Simulation summary

crystal & space group & case & functional & result & experiment \\
\hline
wurtzite Si$_{0.5}$Ge$_{0.5}$ & P6$_{3}$mc & - & GW (G₀W₀@PBE) & calculated energy gap 0.84 eV & Si0.5Ge0.5 (alloy, amorphous): optical gap 1.43 eV (film, hydrogenated a-Si,Ge:H, about 50 at.% Ge, magnetron sputtered, Tauc plot) \\
VTaHfC$_{3}$ (vanadium tantalum hafnium carbide) & P3m1 & - & DFT (PBEsol) & ρ$_{0λ}$ along c 19.77 10⁻¹⁶ Ω m² & - \\
La2Co3 & Cmce & -1% biaxial strain in the (001) plane & DFT (PBE) & magnetization M 0.40 μ_B/atom & - \\
Cu3Au-type TaIr$_{3}$ & - & - & WC & DOS near E$_{F}$ (about ±0.2 eV) 0.369 states/eV per atom; average v$_{F}$ 6.003 10⁵ m/s & - \\
TiPt$_{2}$Se$_{6}$ (titanium platinum selenide) & P$\bar{3}$m1 & - & r2SCAN+rVV10 & DOS near E$_{F}$ (about ±0.2 eV) 0.224 states/eV per atom & - \\
W2CSi & R-3m & - & SCAN & DOS near E$_{F}$ (about ±0.2 eV) 0.519 states/eV per atom; average v$_{F}$ 5.332 10⁵ m/s & - \\
VNbCN & P3m1 & - & SCAN & calculated energy gap 0.00 eV & - \\
CuGaCr$_{2}$Se$_{6}$ (copper gallium chromium selenide) & R3 & uniaxial strain ∥ [0001]: +1%, transverse dimensions constant & DFT (PBE) & magnetization M 0.44 μ_B/atom & - \\